Computed values

1. SiO2 (P3121), α-quartz structure, in biaxial tension in (11-20), equal strains in the plane, free along its normal: RPBE average in-plane true stress at 8% biaxial strain 14.9 GPa, average in-plane true stress at 10% biaxial strain 18.7 GPa, average in-plane true stress at 12% biaxial strain 22.2 GPa, average in-plane true stress at 14% biaxial strain 25.5 GPa, average in-plane true stress at 16% biaxial strain 28.6 GPa, average in-plane true stress at 18% biaxial strain 31.4 GPa
2. cubic Al (aluminum) (Fm3̄m, No. 225), in biaxial tension in (100), equal strains in the plane, free along its normal: DFT (r2SCAN) average in-plane true stress at 9.5% biaxial strain 7.39 GPa, average in-plane true stress at 10% biaxial strain 6.83 GPa